Computed values

F incorporated interstitially just under the mixed Si–Ti termination of Ti₅Si₃(0001), F adlayer at 4.2 at./nm² (2 at./cell), most weakly held atom buried at its energetically preferred site no more than 2.15 Å down, rest of the layer still on the surface by r2SCAN+rVV10 on rescaled rev-vdW-DF2 geometries (remark: the same calculation in rev-vdW-DF2 missed its lab check on pure metals; the slab may have a lower magnetic state; run without spin, though it may be magnetic) => energy referenced to fluorine adsorbed on the surface 0.61 eV